First-principles data

formula, symmetry, method, mean Al-site bond distance (CN = 4) [Å]
In3AlAs3Sb, Pm, r2SCAN meta-GGA, 2.561
Al2Ag2TeS3, "C2, monoclinic", r2SCAN meta-GGA, 2.350